Computed values

copper on Al sites in the RuAl(110) / Si-terminated 3C-SiC(111) coincidence interface, one solute atom per 1.64 nm², matched at 13:20 surface cells, rotated by 16.1°, SiC strained by 0.8% and -1.3% by DFT-r2SCAN (remark: this method missed its lab check; an idealized interface, with no sites tried inside the SiC; the host has moments that may be an artifact; includes a transfer of charge that parted faces wouldn't have) → Rice-Wang change in the work of separation per solute atom (negative if embrittling) (solute on the SiC fracture surface) 2.05 eV, change in the work of separation per area (solute on the SiC fracture surface) 0.20 J/m²
Ag solute at the Ru(0001)∥bcc-Ta(110) CSL interface, one solute atom per 0.76 nm², matched at 6:5 surface cells, rotated by 19.5°, Ta strained by 0.2% and -1.8% by RPBE (remark: the same calculation in r2SCAN missed its lab check; an idealized interface, with no sites tried inside the Ta; the conductor would break within itself first) → Rice-Wang change in the work of separation per solute atom (negative if embrittling) (solute on the Ru fracture surface) -1.48 eV
V at the (11-22)[1-100] symmetric tilt grain boundary in hcp Ru, one solute atom per 0.95 nm² by DFT-PBEsol (remark: only its sign in r2SCAN was checked against measurements) → Rice-Wang change in the work of separation per solute atom (negative if embrittling) (solute at its most stable site on either fracture surface) -0.32 eV
C at the Σ3 (112)[1-10] symmetric tilt grain boundary in bcc W, one solute atom per 0.74 nm² by RPBE (remark: only its sign in r2SCAN was checked against measurements) → Rice-Wang change in the work of separation per solute atom (negative if embrittling) (solute left where the cleavage finds it) -0.22 eV
Na at the bcc Mo Σ5 (310)[001] symmetric tilt GB, one solute atom per 0.78 nm² by RPBE (remark: only its sign in r2SCAN was checked against measurements) → Rice-Wang change in the work of separation per solute atom (negative if embrittling) (solute at its most stable site on either fracture surface) -3.38 eV
substitutional Ru (for Sc) at the Al<sub>3</sub>Sc/wurtzite-AlN (111)/(000-1) coincidence interface, AlN N-terminated, one solute atom per 1.16 nm², matched at 4:13 surface cells, rotated by 13.9°, AlN strained by 3.2% and 3.2% by RPBE (remark: the same calculation in r2SCAN missed its lab check; an idealized interface, with no sites tried inside the AlN; the fracture surfaces are metastable; the conductor would break within itself first; includes a transfer of charge that parted faces wouldn't have) → Rice-Wang change in the work of separation per solute atom (negative if embrittling) (solute on the AlN fracture surface) 1.54 eV
Mo substituting for Ti at the (131) twin boundary in C54 TiSi2, one solute atom per 0.73 nm², with a the shortest axis and c the longest by DFT-r2SCAN (remark: not checked against measurements) → Rice-Wang change in the work of separation per solute atom (negative if embrittling) (solute left where the cleavage finds it) 0.44 eV, change in the work of separation per area (solute left where the cleavage finds it) 0.10 J/m², free-surface segregation energy from a substitutional site in bulk TiSi2 (negative if bound) (solute left where the cleavage finds it) 0.51 eV
Ge at the coincidence interface of Cu(111) with N-terminated WC-type TaN(0001), one solute atom per 0.66 nm², matched at 4:3 surface cells, rotated by 30°, TaN strained by -0.6% and -0.6% by DFT-r2SCAN (remark: this method missed its lab check; an idealized interface, with no sites tried inside the TaN; the fracture surfaces are metastable) → Rice-Wang change in the work of separation per solute atom (negative if embrittling) (solute on the TaN fracture surface) -1.15 eV, change in the work of separation per area (solute on the TaN fracture surface) -0.28 J/m²
magnesium at the coincidence-lattice interface of iridium (111) with the titanium-terminated (111) face of TiN, one solute atom per 1.02 nm², matched at 16:13 surface cells, rotated by 13.9°, TiN strained by 0.8% and 0.8% by RPBE (remark: the same calculation in r2SCAN missed its lab check; an idealized interface, with no sites tried inside the TiN; the conductor would break within itself first) → Rice-Wang change in the work of separation per solute atom (negative if embrittling) (solute on the Ir fracture surface) -0.72 eV
Ti at the Mo/β-Si<sub>3</sub>N<sub>4</sub> coincidence phase boundary, (110) plane of Mo against (0001) plane of β-Si<sub>3</sub>N<sub>4</sub>, one solute atom per 1.05 nm², matched at 15:2 surface cells, rotated by 19.5°, Si3N4 strained by 3.6% and 1.5% by DFT-r2SCAN (remark: this method missed its lab check; an idealized interface, with no sites tried inside the Si3N4; the fracture surfaces are metastable; the parted face has a broken bond, near which the guest sits; includes a transfer of charge that parted faces wouldn't have) → Rice-Wang change in the work of separation per solute atom (negative if embrittling) (solute on the Si3N4 fracture surface) -2.00 eV, change in the work of separation per area (solute on the Si3N4 fracture surface) -0.30 J/m²
In at the Σ27 (115)[1-10] symmetric tilt grain boundary in fcc Cu, one solute atom per 1.00 nm² by RPBE (remark: only its sign in r2SCAN was checked against measurements) → Rice-Wang change in the work of separation per solute atom (negative if embrittling) (solute at its most stable site on either fracture surface) -0.57 eV
Zr on the Co site at the CSL interface between Si-terminated CoSi<sub>2</sub>(111) and Ta-terminated TaN(0001) in the WC structure, one solute atom per 0.86 nm², matched at 7:12 surface cells, rotated by 10.9°, TaN strained by -2.2% and -2.2% by RPBE (remark: the same calculation in r2SCAN missed its lab check; an idealized interface, with no sites tried inside the TaN; the conductor would break within itself first) → Rice-Wang change in the work of separation per solute atom (negative if embrittling) (solute on the CoSi2 fracture surface) 0.19 eV